* C12H10I3N2Sb in P-1: r²SCAN with spin–orbit coupling energy separation of the spin-split valence bands 0.00 meV, spin-splitting parameter α of the valence band 0.00 eV Å, magnitude of the conduction-band spin splitting 0.00 meV, spin-splitting coefficient α for conduction electrons 0.00 eV Å
* C₃₀H₈F₁₀N₄ in P1̄: r²SCAN with spin–orbit coupling energy separation of the spin-split valence bands 0.00 meV, spin-splitting parameter α of the valence band 0.00 eV Å, magnitude of the conduction-band spin splitting 0.00 meV, spin-splitting coefficient α for conduction electrons 0.00 eV Å